[rev-vdW-DF2] one Nb atom filling a monovacancy 3.1 Å beneath the W(100) surface: height of Nb above the clean surface's top atoms = -3.06 Å, displacement of Nb from the lattice site = 0.01 Å, distance from Nb to the nearest W = 2.74 Å, Bader charge of Nb = 0.72 e, largest displacement of a host atom = 0.03 Å
[rev-vdW-DF2] Pd(111) with one top-layer Pd atom replaced by Nb: height of Nb above the clean surface's top atoms = -0.21 Å, displacement of Nb from the lattice site = 0.21 Å, distance from Nb to the nearest Pd = 2.58 Å, Bader charge of Nb = 1.42 e, largest displacement of a host atom = 0.07 Å
[rev-vdW-DF2] Nb in place of one Pt atom 1.0 Å below the Si-terminated PtSi(011) surface, axes b < a < c: height of Nb above the clean surface's top atoms = -0.54 Å, displacement of Nb from the lattice site = 0.44 Å, distance from Nb to the nearest Si = 2.50 Å, distance from Nb to the nearest Pt = 2.89 Å, Bader charge of Nb = 0.90 e, largest displacement of a host atom = 0.21 Å